{"compound": "Ag1 Se2 Y1", "space_group": "No. 164", "method": "EV93", "mean electron mass [electron masses]": 0.63}
{"compound": "Al5 As1 Ga1 N5", "space_group": "No. 146", "method": "LDA", "mean electron mass [electron masses]": 0.24}
{"compound": "N1 O1 V1", "space_group": "No. 109", "method": "optB88-vdW", "mean electron mass [electron masses]": 0.43}
{"compound": "KLi2P", "space_group": "R3m", "method": "SCAN", "mean electron mass [electron masses]": 0.27}
{"compound": "Al2 N5 Sc2 Y1", "space_group": "No. 166", "method": "GGA-PBEsol", "mean electron mass [electron masses]": 0.30}
{"compound": "Rb2H2S", "space_group": "C2/c", "method": "WC", "mean electron mass [electron masses]": 0.59}
{"compound": "F6 Li2 Si1", "space_group": "No. 162", "method": "LDA", "mean electron mass [electron masses]": 0.70}
{"compound": "Ca1 Pb1 S2", "space_group": "No. 166", "method": "r²SCAN", "mean electron mass [electron masses]": 0.30}
{"compound": "Sc2InYN4", "space_group": "P4mm", "method": "GGA-PBEsol", "mean electron mass [electron masses]": 0.24}
{"compound": "Ag1 Ge1 Li1 O3", "space_group": "No. 19", "method": "r2SCAN+D3(BJ)", "mean electron mass [electron masses]": 0.44}
{"compound": "Ca2 Cd1 Te5 Zn2", "space_group": "No. 119", "method": "MS-PBEl", "mean electron mass [electron masses]": 0.18}
{"compound": "Cd3ZnTe4", "space_group": "P3m1", "method": "r²SCAN", "mean electron mass [electron masses]": 0.10}
{"compound": "B3 In1 N4", "space_group": "No. 6", "method": "sX-LDA", "mean electron mass [electron masses]": 0.39}
{"compound": "Ag3 K3 Sb2", "space_group": "No. 166", "method": "PBEsol+D3", "remark": "doubtful", "mean electron mass [electron masses]": 0.27}
{"compound": "Bi1 O1 Sb1 Sr4", "space_group": "No. 107", "method": "AM05", "mean electron mass [electron masses]": 0.20}
{"compound": "Cd1 S1 Se4 Zn4", "space_group": "No. 119", "method": "WC", "mean electron mass [electron masses]": 0.10}
{"compound": "Hg1 Pb1 Se2", "space_group": "No. 156", "method": "SOGGA11", "mean electron mass [electron masses]": 0.20}
{"compound": "CsSnGaF6", "space_group": "P1", "method": "GGA-PBEsol", "mean electron mass [electron masses]": 0.91}
{"compound": "Ga4AlN5", "space_group": "R3m", "method": "optB88-vdW", "mean electron mass [electron masses]": 0.19}
{"compound": "H1 I1 O1 Zr1", "space_group": "No. 166", "method": "rVV10", "mean electron mass [electron masses]": 1.18}
{"compound": "Sn2Bi2STe4", "space_group": "R3m", "method": "rVV10", "remark": "doubtful", "mean electron mass [electron masses]": 0.36}
{"compound": "Cd2 Hg1 Mg1 Se4", "space_group": "No. 121", "method": "OFR2", "mean electron mass [electron masses]": 0.09}
{"compound": "Al1 Ga3 Mg2 O8", "space_group": "No. 166", "method": "r²SCAN", "mean electron mass [electron masses]": 0.32}
{"compound": "CuCdGaS3", "space_group": "Cm", "method": "GGA-PBEsol", "remark": "doubtful: the gap is so narrow that the bands may be inverted", "mean electron mass [electron masses]": 0.08}
{"compound": "As1 B4 P1 Sb2", "space_group": "No. 38", "method": "r²SCAN", "mean electron mass [electron masses]": 0.32}
{"compound": "Cs2PbI4", "space_group": "C2/m", "method": "GGA-PBEsol", "mean electron mass [electron masses]": 0.49}
{"compound": "Al1 Nb1 O6 Sn2", "space_group": "No. 25", "method": "LDA", "remark": "doubtful", "mean electron mass [electron masses]": 0.88}
{"compound": "Cd3 Mg2 S1 Te4", "space_group": "No. 44", "method": "r²SCAN", "mean electron mass [electron masses]": 0.17}
{"compound": "Ca1 Cl1 N1 Sr1", "space_group": "No. 160", "method": "r2SCAN+D4", "mean electron mass [electron masses]": 0.56}
{"compound": "Co2SbAsO2", "space_group": "P21", "method": "PBEsol+U", "mean electron mass [electron masses]": 1.02}
{"compound": "CsLi2Sb", "space_group": "Fm-3m", "method": "LDA", "mean electron mass [electron masses]": 0.38}
{"compound": "ZrRuFeGe", "space_group": "F-43m", "method": "r2SCAN+rVV10", "remark": "doubtful", "mean electron mass [electron masses]": 0.78}